Computed values

[transition-state theory on rev-vdW-DF2//r2SCAN+rVV10] amorphous HfO2 with 6.7 OH per nm², reaction O-[C3H9Si]* + Hf(NO3)4 → O-Hf(NO3)3* + [C3H9Si]NO3 at a full inhibitor layer of (dimethylamino)trimethylsilane (bound by SiMe3(NMe2) + H* → SiC3H9* + C2H7N; 2.5 per nm²), 1.19 nm² cell, gas at 10 Pa (remark: not checked against measurements; one patch of a glass that a learned potential made; with estimated vibrations): log10 of the net rate per site in s⁻¹, ignoring competing reactions (150 °C) = -21.9, log10 of the net rate per site in s⁻¹, ignoring competing reactions (250 °C) = -18.4, log10 of the net rate per site in s⁻¹, ignoring competing reactions (350 °C) = -16.1